| compound | symmetry | system | theory | workfunction [eV] |
|---|---|---|---|---|
| La₄MgCo | F4̄3m, #216 | (111) surface, terminated by 3 La over Mg₃Co | r2SCAN | 2.69 |